[HSE06 hybrid DFT] oxygen vacancy (V_O) close to the interface between amorphous SiO2 and amorphous InGaZnO4, 0.3 angstroms inside the SiO2 (amorphous) from interface 1 (remark: one site in one model; one charge is only metastable; a nearby site is lower; a lower state of another sort isn't counted; this method missed its lab check): trap energy ET − EV for the +2/+1 transition, with respect to the a-InGaZnO4 valence band = 2.99 eV, trap energy ET − EV for the +2/0 transition, with respect to the a-InGaZnO4 valence band = 2.69 eV